{"compound": "NbMoSi(001)", "space_group": "Pnma, #62", "system": "12.0-Å-thick slab", "method": "SCAN+rVV10", "density of states within about 0.2 eV of the Fermi energy [states/eV per atom]": 0.743}
{"compound": "Mg3Ir2PtIn3", "space_group": "P-62m", "system": "(10-10) surface, 13.2 Å film", "method": "r2SCAN+SOC", "work function Φ [eV]": 4.12}
{"compound": "low quartz (SiO2)", "system": "Cd_Si center, 1 out of 18", "method": "DFT-r2SCAN", "total spin moment m_s of the cell [μB]": 2, "maximum local spin moment [μB]": 0.418}
{"compound": "Ga5AlN3Sb3", "space_group": "Cm, #8", "method": "DFT-PBEsol", "remark": "without LO-TO splitting", "top zone-centre optical mode [cm⁻¹]": 692}